Simulation summary

Calculations on an O atom (bonded to 2 In and 1 Ga at 1.92 to 2.12 Å) in InGaZnO4 (amorphous, quench rate = 270 K/ps) (melt-quench model no. 7, without defects) with HSE06 on r2SCAN geometries (remark: such values missed their lab check; a learned potential made the glass) yield a quadrupole coupling C_Q of ¹⁷O of -3.84 MHz.